DFT results

* tetragonal CsTlIBr2 (P4/mmm): RPBE D(E) averaged from about 0.4 eV below to about 0.4 eV above EF 0.252 states/eV per atom
* (001) lacunar spinel GaTa4Se8 surface, 5.2-Å-thick slab: MACE-MPA-0 (machine-learned potential) surface energy σ 0.24 J/m²
* monoclinic ordered In0.75Ga0.25As0.5Sb0.5 (Pm): DFT-PBEsol heat of formation 0.00 eV/atom
* tetragonal ordered SnZr0.5Ti0.5O3 (P4mm): SevenNet-l3i5 (machine-learned potential) maximum phonon frequency at Γ (simulation cell) 780.4 1/cm